Computed values

tetragonal zirconium oxide, Pd_Zr center / r²SCAN / QTAIM charge of the Pd atom with the defect in the +6 charge state 1.74 e / QTAIM charge of the Pd atom with the defect in the +3 charge state 1.62 e / QTAIM charge of the Pd atom with the defect in the +2 charge state 1.57 e / QTAIM charge of the Pd atom with the defect in the 0 charge state 1.54 e / QTAIM charge of the Pd atom with the defect in the -2 charge state 0.89 e / QTAIM charge of the Pd atom with the defect in the -3 charge state 0.55 e
zinc-blende indium(III) arsenide [F4̄3m], Pdᵢ center / r2SCAN+rVV10 / QTAIM charge of the Pd atom with the defect in the 0 charge state -0.33 e